Simulation summary

Crystal & Symmetry & Method & Magnetic moment [μ_B/atom] \\
\hline
Zn3Ta2O8 & C2/c & r²SCAN & 0.00 \\